Crystal  Space group  Method  Remark  Mixing energy relative to In and Ag in the I4/mmm structure [meV atom⁻¹]
InAg3  I4/mmm, #139  revPBE  doubtful: it includes the strain energy of another functional's geometry  -35.23